Computed values

- LiLuH4 (space group I41/a): DD-r2SCANH optical absorption threshold at 10 per micron 4.849 eV, optical reflectivity at a wavelength of 589 nm 10.99 %, refractive index at a wavelength of 589 nm 1.992, absorption index k at 589 nm 0.000, refractive index at a wavelength of 193 nm 2.152, absorption index k at 193 nm 1.076